Pd5Sn in R32, Li-for-Pd substitution (next to 10 Pd and 2 Sn), 1-in-20 replacement
functional: PET-OMat-S (machine-learned potential)
substitutional energy: -0.8 eV

Y8NSe3S3 in R-3m
functional: DFT-LDA
N(E) within ~0.4 eV of EF: 0.410 states/eV per atom

Co7Ni2Cu in P3m1
functional: GGA-PBEsol
N(E) within ~0.4 eV of EF: 0.937 states/eV per atom
spin polarisation of the electronic states near the Fermi level: -58.05 %
maximum local spin moment: 1.676 Bohr magnetons

PbHfO3 in R3c, Ag-for-Pb substitution, 1-in-6 replacement
functional: r²SCAN
a: 5.780 Å
c-axis lattice parameter: 14.36 Å
mean distance between the dopant and its 6 nearest neighbours: 2.657 Å
volumetric strain based on volume per atom: -2.795 %

Ta2RuPdSn2 in I-42d
functional: r²SCAN
ΔHf: -0.3 eV per atom

UAsS in P4/nmm, (100) surface, 9.5 Å film
functional: GGA-PBEsol
mean NN distance: 2.668 Å
geometric slab thickness excluding atomic radii: 7.665 Å
minimum distance between any two atoms: 2.627 Å

Rb3RhH6 in Fm-3m, Ba-for-Rb substitution (6-fold site), 1-in-12 replacement
functional: r²SCAN
a: 8.693 Å
mean distance between the dopant and its 6 nearest neighbours: 2.640 Å
volumetric strain based on volume per atom: -0.078 %

Zr4CN3 in P-3m1
functional: r²SCAN
a: 3.210 Å
c-axis lattice parameter: 11.05 Å
theoretical density: 7.058 g/cm^3
mean NN distance: 2.293 Å
minimum distance between any two atoms: 2.287 Å

TaRuCu in I4mm, Pt-for-Ru substitution, 1-in-9 replacement
functional: GGA-PBEsol
substitutional energy: -0.5 eV

BaCa3Se4 in P63/mmc, neutral Se vacancy (next to 3 Ba and 3 Ca), 48-atom cell
functional: HSE
remark: doubtful
theoretical largest eigenvalue gap in the neighborhood of the Fermi level: 2.001 eV

(11-20) KBaSb surface in P6_3/mmc, film thickness 8.9 Å
functional: HSE
E_vac − E_VBM: 3.0 eV

VTe2H in R3m, sheet, 3 layers
functional: r²SCAN+D3(BJ)
electron effective mass: 0.61 mₑ